With binary-encounter-Bethe (BEB) theory on G0W0 levels//ωB97X-D3(BJ), we obtain for gaseous Mn(CO)5 (name: pentacarbonylmanganese) (remark: not checked against measurements) a total electron-impact ionization cross section Q<sub>ion</sub>(8 eV) of 0.0304 Å², a total electron-impact ionization cross section Q<sub>ion</sub>(10 eV) of 0.423 Å², a total electron-impact ionization cross section Q<sub>ion</sub>(12 eV) of 0.968 Å², a total electron-impact ionization cross section Q<sub>ion</sub>(15 eV) of 1.73 Å², a total electron-impact ionization cross section Q<sub>ion</sub>(20 eV) of 4.70 Å² and a total electron-impact ionization cross section Q<sub>ion</sub>(30 eV) of 10.5 Å².
Calculations on gaseous Hf(NMe2)2(OH) (name: bis(dimethylamido)(hydroxo)hafnium) with binary-encounter-Bethe (BEB) theory on G0W0 levels//ωB97X-D3(BJ) (remark: not checked against measurements) yield a total electron-impact ionization cross section Q<sub>ion</sub>(8 eV) of 0.674 Å², a total electron-impact ionization cross section Q<sub>ion</sub>(10 eV) of 1.77 Å², a total electron-impact ionization cross section Q<sub>ion</sub>(12 eV) of 3.04 Å², a total electron-impact ionization cross section Q<sub>ion</sub>(15 eV) of 5.65 Å², a total electron-impact ionization cross section Q<sub>ion</sub>(20 eV) of 11.0 Å² and a total electron-impact ionization cross section Q<sub>ion</sub>(30 eV) of 18.4 Å².
With binary-encounter-Bethe (BEB) theory on Hartree-Fock orbitals with an ωB97M-V threshold, we obtain for gaseous Nb(NtBu)F (name: (tert-butylimido)fluoroniobium) (remark: not checked against measurements) a total electron-impact ionization cross section Q<sub>ion</sub>(8 eV) of 0.146 Å² and a total electron-impact ionization cross section Q<sub>ion</sub>(10 eV) of 0.710 Å².
With binary-encounter-Bethe (BEB) theory on G0W0 levels//ωB97X-D3(BJ), we obtain for gaseous ZrHF (name: fluorohydridozirconium) (remark: not checked against measurements) a total electron-impact ionization cross section Q<sub>ion</sub>(8 eV) of 0.235 Å², a total electron-impact ionization cross section Q<sub>ion</sub>(10 eV) of 0.871 Å², a total electron-impact ionization cross section Q<sub>ion</sub>(12 eV) of 1.68 Å², a total electron-impact ionization cross section Q<sub>ion</sub>(15 eV) of 2.77 Å², a total electron-impact ionization cross section Q<sub>ion</sub>(20 eV) of 4.39 Å² and a total electron-impact ionization cross section Q<sub>ion</sub>(30 eV) of 6.12 Å².